DFT results

- P63mc ZnO containing 2.6×10²¹ cm⁻³ of Mn_Zn substitutional defects (6.25% of Zn sites), periodic array of neutral dopants, at the undoped r2SCAN lattice, no spin-orbit coupling: TASK on r2SCAN geometries (remark: not checked against measurements; the valence band edge is ill-defined) computed mean energy of the majority-spin Mn d level in the gap (above the valence band edge) 0.64 eV, computed bottom of the majority-spin Mn d level in the gap (above the valence band edge) 0.32 eV, computed top of the majority-spin Mn d level in the gap (above the valence band edge) 0.94 eV, filling of the majority-spin Mn d level in the gap 100 %, share on Mn of the majority-spin Mn d level in the gap 62 %